Simulation summary

[r2SCAN meta-GGA] Sr2MgAlN3 (space group P2_12_12_1): net magnetic moment = 0.0 μB/atom
[r2SCAN+rVV10] CoGeMoSe6 (space group Pnma): net magnetic moment = 0.0 μB/atom
[r2SCAN meta-GGA] CaLa3Fe2Ti2P2N6 (space group P4mm): net magnetic moment = 0.0 μB/atom
[r2SCAN meta-GGA] SrCoSb2S5 (space group P21/c): net magnetic moment = 0.0 μB/atom
[r2SCAN+rVV10] BiSI (space group P3m1): net magnetic moment = 0.0 μB/atom
[r2SCAN+rVV10] CuRu2OI6 (space group C2/m) (remark: the magnetic order is undecided): net magnetic moment = 0.1 μB/atom
[r2SCAN+rVV10] B2O2S (space group I4_1/amd): net magnetic moment = 0.0 μB/atom
[r2SCAN+U] NiTiMoO6 (space group Pna2_1) (remark: the magnetic order is undecided): net magnetic moment = 0.2 μB/atom
[r2SCAN meta-GGA] V2CoH6 (space group I4/mmm): net magnetic moment = 0.0 μB/atom
[r2SCAN meta-GGA] Sr2RuH6 (space group Fm-3m): net magnetic moment = 0.0 μB/atom
[r2SCAN+rVV10] Cu4Bi2O (space group P-1): net magnetic moment = 0.0 μB/atom
[r2SCAN meta-GGA] LaV2Cu2 (space group Pmmm): net magnetic moment = 0.0 μB/atom
[r2SCANh] Rb2CuS2 (space group Immm): net magnetic moment = 0.0 μB/atom
[r2SCAN+rVV10] La2(Te2O4)(SO4)2 (space group P-1): net magnetic moment = 0.0 μB/atom
[r2SCAN meta-GGA] pyrochlore Mn2In2O7: net magnetic moment = 0.5 μB/atom
[r2SCAN meta-GGA] InTa3N6 (space group P2_1/m): net magnetic moment = 0.0 μB/atom
[r2SCAN meta-GGA] Co4Ge (space group I4/m): net magnetic moment = 1.4 μB/atom
[r2SCAN meta-GGA] Y5C3As (space group Pbam): net magnetic moment = 0.0 μB/atom
[r2SCAN+rVV10] Ni2Sc2Te5 (space group R-3m): net magnetic moment = 0.0 μB/atom
[r2SCAN+rVV10] Cd2Sc2O5 (space group C2/m): net magnetic moment = 0.0 μB/atom
[r2SCAN meta-GGA] TlFeO2 (space group P63mc): net magnetic moment = 0.0 μB/atom
[r2SCAN+rVV10] HgSnAs2 (space group R-3m): net magnetic moment = 0.0 μB/atom
[HSE06 hybrid DFT] MnMoO4 (space group Pnma): net magnetic moment = 0.0 μB/atom
[r2SCAN meta-GGA] TaNb2O5 (space group P-1): net magnetic moment = 0.0 μB/atom